Simulation summary

compound & space group & functional & bulk modulus [GPa] \\
\hline
Sr$_{2}$GeNAs & P2$_{1}$/m & PET-MAD-S 1.6 (machine-learned potential) & 53 \\
Zr8Ga4B3C & R-3m & GGA-PBEsol & 110 \\
monoclinic Zr2TiRuN4 & P21/m & GGA-PBEsol & 286 \\
Y$_{2}$Sc$_{2}$CSn$_{2}$ & I4/mmm & MACE-MPA-0 (machine-learned potential) & 77 \\
Ga2STe2 & Cm & r²SCAN & 28 \\
KMgSbCl$_{6}$ & P312 & GGA-PBEsol & 16 \\
ZrPtPd$_{4}$ & F$\bar{4}$3m & GGA-PBEsol & 205 \\
SnHgMg$_{2}$S$_{3}$Te & Imm2 & PET-OMat-S (machine-learned potential) & 42 \\
Mg3ScRu2Ir2Zn4 & Cm & PET-OMat-S (machine-learned potential) & 119 \\
Co$_{4}$NiAl$_{3}$ & R3m & PET-OMat-S (machine-learned potential) & 144 \\
Ir4RhCu2 & Immm & PET-OMAD-S (machine-learned potential) & 288 \\
Y$_{3}$NiGa$_{3}$Si$_{2}$ & P$\bar{6}$2m & GGA-PBEsol & 94 \\